Computed values

According to PET-OMat-S (machine-learned potential), hexagonal Sc3Ti3FeBiSb [P-6] has an enthalpy of formation of -0.4 eV/atom.
According to MACE-MPA-0 (machine-learned potential), an ultrathin sheet of rhombohedral GeRhTe3 [R-3] (layer count 1) (remark: doubtful: it includes the strain energy of another functional's geometry) has an enthalpy of formation of -0.2 eV/atom.
According to vdW-DF3-opt2, monoclinic ordered Sn0.125Ge0.6875Si0.1875 [Pm] has an enthalpy of formation of 0.1 eV/atom.
According to HSE06, Sr3Ca4Zn [P4/mmm] (remark: doubtful: it includes the strain energy of another functional's geometry) has an enthalpy of formation of 0.0 eV/atom.
At the HSE06 level, monoclinic HfSnO4 [P2/c] shows an enthalpy of formation of -2.6 eV/atom.
At the SCAN+rVV10 level, Cd2Al3InO8 [R-3m] shows an enthalpy of formation of -2.5 eV/atom.
According to r2SCAN, hexagonal CaLaRh4In2 [P-6m2] has an enthalpy of formation of -0.5 eV/atom.
At the PBEsol level, ZnAl [P4/mmm] shows an enthalpy of formation of 0.0 eV/atom.
According to PET-OMAD-S (machine-learned potential), hexagonal YTlSeTe [P-6m2] has an enthalpy of formation of -1.2 eV/atom.
According to HSE06, orthorhombic Hf4Ti2SiGe3 [Amm2] has an enthalpy of formation of -0.8 eV/atom.
According to LDA, tetragonal YSc2Ir3 [P4/mmm] (remark: doubtful: it includes the strain energy of another functional's geometry) has an enthalpy of formation of -0.9 eV/atom.
At the vdW-DF2 level, tetragonal Nb4Ru5Zn [P4/mmm] (remark: doubtful: it includes the strain energy of another functional's geometry) shows an enthalpy of formation of -0.2 eV/atom.